Computed values

Formula & Theory & Nb-C distance in the transition state (breaking bond) [Å] & Magnitude of the transition state's imaginary frequency (rigid slab) [cm-1] & Net Bader charge on the adsorbate in the transition state [e] & Zero-point correction to the forward barrier [eV] \\
\hline
reaction NbCp2* → Nb(Cp)* + (Cp)* on Si-terminated NbSi2(10-12) & rev-vdW-DF2 & 3.03 & 104 & 0.02 & 0.01 \\